Simulation summary

formula  symmetry  method  Im ε_inter at ħω = 3 eV  Im ε_inter at ħω = 5 eV
SrPdCuSb2  No. 129  DFT-r2SCAN  12  7.0